Compound  Space group  Method  Result
PuRu₃B₂  P6/mmm, No. 191  DFT-r2SCAN  electrons per atom (filled shells, Pu 6d) 2.3; band centre from the Fermi level (filled shells, Pu 6d) -2.77 eV; electrons per atom (filled shells, Pu 5f) 5.3; band centre from the Fermi level (filled shells, Pu 5f) -1.01 eV; electrons per atom (filled shells, Ru 4d) 7.1; band centre from the Fermi level (filled shells, Ru 4d) -2.68 eV
Ba6Bi3P  P21/c  r2SCAN+rVV10 shifted to the HSE06 gap  computed onset above band gap 0.17 eV; onset of direct absorption at 10 per μm 1.73 eV; direct absorption at 589 nm 30 per μm; efficiency of an ideal solar cell 0.5 μm thick by direct absorption 26.9 %
Y₂Pt₃AgSi₄  P4̄m2, No. 115  DFT-r2SCAN  mean Bader charge (Y) 1.80 e; mean Bader charge (Pt) -2.08 e; mean Bader charge (Ag) -0.41 e; mean Bader charge (Si) 0.76 e
Ti₃VTe₈  R3̄m, No. 166  r2SCAN+rVV10  electrons per atom (filled shells, Te 5p) 4.4; band centre from the Fermi level (filled shells, Te 5p) -2.66 eV